formula, system, functional, remark, result
"initially bare Mo(110), after adsorbing 7.2 Br per nm²", "reaction HBr(g) → Br(surface) + 1/2 H2(g), 0.84 nm² cell", RPBE//r²SCAN+rVV10, r2SCAN+rVV10 missed its lab check, mean reaction energy (from zero up to this coverage) -1.60 eV
initially clean Rh(111) after adsorption of 4.0 H atoms per nm², "reaction H(g) → H(surface), lateral cell area of 0.75 nm²", RPBE//r²SCAN+rVV10, r2SCAN+rVV10 missed its lab check; r2SCAN+rVV10's magnetism here may be an artefact, mean reaction energy (from zero up to this coverage) -2.65 eV
OH-terminated a-SiO2 with 1.4 HCl/nm² adsorbed (rearranged structure), "reaction HCl(g) → HCl(surface, split or whole), lateral cell area of 1.45 nm²", r²SCAN+rVV10, "not checked against measurements; a rebuilt layer, which a real surface needn't reach; one patch of a glass that a learned potential made", mean reaction energy (from zero up to this coverage) -0.69 eV; mean reaction energy (from 0.7 per nm² up to this coverage) -0.88 eV
"initially bare RuAl(110), after adsorbing 1.0 F per nm²", "reaction HF(g) → F(surface) + 1/2 H2(g), 1.00 nm² cell", r²SCAN+rVV10, this method missed its lab check; r2SCAN+rVV10's magnetism here may be an artefact, mean reaction energy (from zero up to this coverage) -0.96 eV
"initially bare Cu(110), after adsorbing 1.4 N per nm²", "reaction N(g) → N(surface), 0.72 nm² cell", r²SCAN+rVV10, this method missed its lab check, mean reaction energy (from zero up to this coverage) -4.03 eV
"F adsorbed on clean Ge(100)-p(2×2) with tilted dimers, 9.4 atoms/nm²", "reaction HF(g) → F(surface) + 1/2 H2(g), lateral cell area of 1.28 nm²", r²SCAN+rVV10, "this method missed its lab check on metals; a rebuilt layer, which a real surface needn't reach", mean reaction energy (from zero up to this coverage) -0.85 eV
"initially bare NiAl(110), after adsorbing 1.1 I per nm²", "reaction I(g) → I(surface), 0.92 nm² cell", r²SCAN+rVV10, this method missed its lab check, mean reaction energy (from zero up to this coverage) -2.86 eV
"hydroxylated wurtzite ZnO(0001) bearing 5.6 μ-OH per nm², after Cl replaced 5.5 OH per nm²", "reaction OH(surface) + HCl(g) → Cl(surface) + H2O(g), lateral cell area of 1.08 nm²", rev-vdW-DF2//r²SCAN+rVV10, not checked against measurements; the polar slab has an unscreened field, mean reaction energy (from zero up to this coverage) -0.89 eV; mean reaction energy (from 3.7 per nm² up to this coverage) -0.67 eV
"initially bare Ni(100), after adsorbing 8.3 S per nm²", "reaction 1/2 S2(g) → S(surface), 0.96 nm² cell", RPBE//r²SCAN+rVV10, r2SCAN+rVV10 missed its lab check; its electronic state is in doubt, mean reaction energy (from zero up to this coverage) -2.50 eV; mean reaction energy (from 4.2 per nm² up to this coverage) -2.03 eV
"Cl adsorbed on clean Si(100)-p(2×2) with tilted dimers, 5.1 atoms/nm²", "reaction Cl(g) → Cl(surface), lateral cell area of 1.18 nm²", rev-vdW-DF2//r²SCAN+rVV10, r2SCAN+rVV10 missed its lab check on metals, mean reaction energy (from zero up to this coverage) -4.02 eV
"Si0.5Ge0.5(100)-(2×1), initially with one H on each dimer atom, in which 1.6 H per nm² have been swapped for Cl", "reaction H(surface) + 1/2 Cl2(g) → Cl(surface) + 1/2 H2(g), lateral cell area of 1.23 nm²", RPBE//r²SCAN+rVV10, r2SCAN+rVV10 missed its lab check on metals; one random arrangement of the alloy, mean reaction energy (from zero up to this coverage) -1.57 eV
"restructured fluorinated (-111)-oriented monoclinic ZrO2 surface with F, after exchanging 2.3 × 10¹⁴ O atoms/cm² for 2 F apiece", "reaction O(surface) + F2(g) → 2 F(surface) + 1/2 O2(g), lateral cell area of 1.33 nm²", rev-vdW-DF2//r²SCAN+rVV10, "not checked against measurements; a rebuilt layer, which a real surface needn't reach", mean reaction energy (from zero up to this coverage) -4.22 eV
initially clean TiN(100) after adsorption of 2.8 Cl atoms per nm², "reaction HCl(g) → Cl(surface) + 1/2 H2(g), lateral cell area of 0.71 nm²", r²SCAN+rVV10, not checked against measurements, mean reaction energy (from zero up to this coverage) -1.77 eV
initially clean Ru(0001) after adsorption of 7.9 Br atoms per nm², "reaction 1/2 Br2(g) → Br(surface), lateral cell area of 0.76 nm²", rev-vdW-DF2//r²SCAN+rVV10, r2SCAN+rVV10 missed its lab check, mean reaction energy (from zero up to this coverage) -2.01 eV; mean reaction energy (from 5.3 per nm² up to this coverage) -1.00 eV
"initially bare monoclinic HfO2(-111), after replacing 3.1 O per nm² by S", "reaction O(surface) + 1/2 S2(g) → S(surface) + 1/2 O2(g), 1.31 nm² cell", r²SCAN+rVV10, not checked against measurements, mean reaction energy (from zero up to this coverage) 1.51 eV
"(0001) surface of GaN, three quarters of its topmost gallium atoms capped by OH and the remainder by H2O, after exchanging 2.9 OH per square nanometer for fluorine", "reaction OH(surface) + 1/2 F2(g) → F(surface) + 1/2 O2(g) + 1/2 H2(g), lateral cell area of 1.05 nm²", RPBE//r²SCAN+rVV10, not checked against measurements; the polar slab has an unscreened field; the starting surface has a lower form, mean reaction energy (from zero up to this coverage) -0.75 eV
"initially bare rutile TiO2(110), after replacing 0.9 O per nm² by 2 Cl each", "reaction O(surface) + 2 HCl(g) → 2 Cl(surface) + H2O(g), 1.15 nm² cell", HSE06//r²SCAN+rVV10, "not checked against measurements; a rebuilt layer, which a real surface needn't reach; sensitive to the slab's thickness", mean reaction energy (from zero up to this coverage) -1.04 eV
"β-Si3N4(0001) carrying OH at 6.0 per nm² and NH at 6.0 per nm², with 6.0 OH per nm² converted to Cl", "reaction OH(surface) + 1/2 Cl2(g) → Cl(surface) + 1/2 O2(g) + 1/2 H2(g), lateral cell area of 1.50 nm²", RPBE//r²SCAN+rVV10, not checked against measurements; the starting surface has a lower form, mean reaction energy (from zero up to this coverage) 1.70 eV
OH-terminated a-Al2O3 with 0.9 HCl/nm² adsorbed (rearranged structure), "reaction HCl(g) → HCl(surface, split or whole), lateral cell area of 1.11 nm²", rev-vdW-DF2//r²SCAN+rVV10, "not checked against measurements; a rebuilt layer, which a real surface needn't reach; one patch of a glass that a learned potential made", mean reaction energy (from zero up to this coverage) -1.11 eV
"rearranged form of bare C54-TiSi2(001), after adsorbing 7.7 Cl per nm²", "reaction HCl(g) → Cl(surface) + 1/2 H2(g), 1.57 nm² cell", RPBE//r²SCAN+rVV10, "not checked against measurements; a rebuilt layer, which a real surface needn't reach", mean reaction energy (from zero up to this coverage) -0.98 eV
initially clean Ir(111) after adsorption of 5.2 S atoms per nm², "reaction 1/2 S2(g) → S(surface), lateral cell area of 0.76 nm²", rev-vdW-DF2//r²SCAN+rVV10, r2SCAN+rVV10 missed its lab check, mean reaction energy (from zero up to this coverage) -3.00 eV; mean reaction energy (from 3.9 per nm² up to this coverage) -2.91 eV
"initially bare bixbyite Y2O3(111), after adsorbing 4.6 HCl per nm²", "reaction HCl(g) → HCl(surface, split or whole), 1.94 nm² cell", r²SCAN+rVV10, "not checked against measurements; a rebuilt layer, which a real surface needn't reach", mean reaction energy (from zero up to this coverage) -2.61 eV; mean reaction energy (from 3.1 per nm² up to this coverage) -2.03 eV
"AlN(0001), with NH2 on three in four of the top Al atoms and NH3 on the rest, after replacing 9.0 NH2 per nm² by Br", "reaction NH2(surface) + 1/2 Br2(g) → Br(surface) + 1/2 N2(g) + H2(g), 1.00 nm² cell", RPBE//r²SCAN+rVV10, "not checked against measurements; a rebuilt layer, which a real surface needn't reach; the polar slab has an unscreened field", mean reaction energy (from zero up to this coverage) -0.19 eV
"initially bare Al(111), after adsorbing 1.2 Br per nm²", "reaction Br(g) → Br(surface), 0.83 nm² cell", RPBE//r²SCAN+rVV10, r2SCAN+rVV10 missed its lab check, mean reaction energy (from zero up to this coverage) -2.63 eV